Calculated properties

amorphous InGaZnO4 of low density (5.24 g/cm³), O atom (bonded to 2 Ga and 1 Zn at 1.81 to 1.93 Å), defect-free, quenched sample 2 | r²SCAN with semicore states (remark: such values missed their lab check; a learned potential made the glass) | C_Q(¹⁷O): 5.37 MHz
Si(100)-(2×1) with every dimer capped by one NH$_{2}$ and one H, the NH$_{2}$ groups aligned on one side of the row, surface N atom (bonded to 2 H and Si, and to B of the adsorbate; donating an H bond to N; 0.1 Å above the adsorbate-free surface's top heavy atom) beside intact adsorbed BCl3, coverage 0.85 per nm² | HSE06 ΔSCF on r²SCAN+rVV10 geometries (remark: its lab check passed, but had no case like this) | N 1s XPS peak position on a binding-energy scale zeroed at the adsorbate-free surface's vacuum level and calibrated with one measured line: 404.50 eV
corundum-type Ga$_{2}$O$_{3}$, substitutional arsenic on the oxygen site (AsO), charge -1, no free-carrier scattering, 1e20 defects/cm³ | HSE06 (partly with r²SCAN force constants) + T-matrix and Boltzmann transport (remark: the same calculation in r2SCAN missed its lab check on dopants that give free carriers; the defect's scattering is probably a little low) | average rate of phonon scattering by defects at 1.5 THz from bond-stiffness changes alone: 35 ns⁻¹ | average rate of phonon scattering by defects at 2 THz from bond-stiffness changes alone: 180 ns⁻¹ | average rate of phonon scattering by defects at 3 THz from bond-stiffness changes alone: 180 ns⁻¹ | average rate of phonon scattering by defects at 4 THz from bond-stiffness changes alone: 140 ns⁻¹ | average rate of phonon scattering by defects at 6 THz from bond-stiffness changes alone: 150 ns⁻¹ | average rate of phonon scattering by defects at 8 THz from bond-stiffness changes alone: 190 ns⁻¹
In-Ga-Zn oxide (amorphous, 1:4:1 metal atomic ratio), Ga atom (bonded to 5 O; 3.97 Å from the defect) at an O vacancy holding one H (charge +1; as H on metal; the missing O was bonded to 1 In and 2 Ga; nearest metals Ga at 1.9 Å, In at 2.5 Å, Ga at 2.9 Å, Ga at 2.9 Å and Ga at 3.3 Å) | r2SCAN meta-GGA (remark: such values missed their lab check; a learned potential made the glass) | nuclear quadrupole coupling constant C_Q of ⁷¹Ga: -10.6 MHz | asymmetry parameter η of the electric field gradient tensor: 0.74
MoF$_{6}$/β-Si$_{3}$N$_{4}$(0001) adsorption system with site densities of 6.0 per nm² for OH and 6.0 per nm² for NH, coverage 0.67 per nm², intact | r²SCAN+rVV10 (remark: the surface is metastable, as it has a lower form; a bond of the surface opens) | E$_{def}$,surf: 1.89 eV | molecular deformation energy on adsorption: 2.62 eV | interaction energy between the distorted adsorbate and distorted surface: -5.15 eV | non-local van der Waals contribution to the adsorption energy: -0.37 eV
C$_{2}$H$_{5}$(a) → CH$_{3}$CH(a) + H(a) on the Mo(111) facet | r²SCAN+rVV10//rev-vdW-DF2 (remark: the same calculation in rev-vdW-DF2 missed its lab check) | energy barrier for the surface reaction from the adsorbed initial state: 0.80 eV
alpha-GaN, substitutional fluorine on the nitrogen site adjacent to substitutional arsenic on the nitrogen site (FN–AsN), charge +2, atom: F with 4 Ga at 2.14 to 2.28 Å, part of the defect | HSE06 ΔSCF on r²SCAN geometries (remark: such values missed their lab check, which had only other elements) | F 1s core-level binding energy shift relative to substitutional F on the N site in charge state +2: -0.15 eV
an adlayer of CH3C on Co/Si-terminated CoSi2(110), 1.21 nm² cell | optB88-vdW//rev-vdW-DF2 (remark: not checked against measurements; the surface itself rearranges) | ΔE$_{f}$ per adsorbate at 8.2 nm^-2 vs. CH$_{4}$(g) and H$_{2}$(g), mean: 1.95 eV | ΔE$_{f}$ per adsorbate at 9.9 nm^-2 vs. CH$_{4}$(g) and H$_{2}$(g), mean: 2.15 eV
H_O in a-InGaO (In:Ga = 1:5), charge 0, with H bonded to Ga at 1.61 Å, In at 2.33 Å, and 2.37 Å from the nearest O | r2SCAN meta-GGA (remark: a learned potential made the glass) | Bader charge on H: -0.45 e
polar orthorhombic (Pca2_1) HfO$_{2}$, Y on 12.5% of cation sites, Si on 6.25% of cation sites, compensating O vacancies on 3.12% of O sites, stress-free, one quasi-random Hf26Y4Si2O62 cell | r²SCAN+rVV10 (remark: the polar phase is strongly distorted) | average AIM (Bader) charge of Y: 2.26 e | average AIM (Bader) charge of Hf: 2.72 e | average AIM (Bader) charge of Si: 3.30 e | average AIM (Bader) charge of O: -1.39 e
otherwise H-covered Si(001)-2×1, reaction Si3H8(g) → SiH(SiH3)2* + H* (dissociative adsorption) at the two atoms of one dimer (bare Ge and bare Ge), 2.36 nm² cell | transition-state theory on ωB97M-V//r²SCAN+rVV10 (remark: r2SCAN+rVV10 missed its lab check on barriers) | log10[k(800 °C)/s⁻¹], starting from the adsorbed state: 9.1 | log10[k(1000 °C)/s⁻¹], starting from the adsorbed state: 9.6
hydrolysis of the Ge-H bond of GeH(SiH$_{3}$)F-H (SiGe cluster model) in water, 3 further explicit waters, in pure water, associative path | ωB97M-V/SMD//B3LYP-D4 (remark: this method missed its lab check) | Gibbs free energy of the reactant complex relative to the separated reactants at 25 °C: 18.4 kJ mol⁻¹ | G(adduct intermediate) − G(separated reactants) at 25 °C: 16.8 kJ mol⁻¹ | free-energy change at 25 °C on going from the separated reactants to the second transition state (in which Ge–H breaks and 4 H transfers occur): 137.7 kJ mol⁻¹ | free energy of the product complex with respect to the isolated reactants at 25 °C: 2.9 kJ mol⁻¹